Task: estimate the hybrid DFT (HSE06) result for MgCd2Te3 (space group Cc) (+0.5% uniaxial strain along [010]).
Answer: longest Cd bond length in the first coordination shell 2.847 angstrom and average transverse strain -0.169 %

Task: estimate the hybrid DFT (HSE06) result for ordered Cs₂Zn₀.₅Cd₀.₅SbH (space group Pm, No. 6) (uniaxial strain ε = +1% along [001]).
Answer: longest Cd bond length in the first coordination shell 1.868 angstrom